When an In atom (neighbours O at 2.11, 2.14, 2.18 and 2.24 Å; H at 1.85 Å; nearest metal Zn at 2.82 Å; 1.85 Å from the defect) at an O vacancy holding one H (charge 0; as H on metal; the missing O was bonded to 2 In and 1 Ga; nearest metals In at 1.7 Å, In at 2.1 Å, Ga at 2.9 Å, Zn at 3.0 Å and Ga at 3.1 Å) in low-density amorphous InGaZnO4 (5.53 g/cm³) is calculated with LAK on r2SCAN geometries (remark: a learned potential made the glass; it may ionize in a larger cell; this form is never the stable one in HSE06), the l = 0 component of the spin population in the atom's PAW augmentation sphere is -0.002 electrons, the p-orbital spin population in the atom's PAW sphere is 0.020 electrons and the net spin of d character in the atom's projector augmented-wave sphere is 0.013 electrons.